hexagonal EuBeGe (P6₃/mmc, no. 194); DFT-r2SCAN; volume: 20.2 Å3/atom
MgMnAs (P-62m); DFT-r2SCAN; net magnetization: 0.00 μB/atom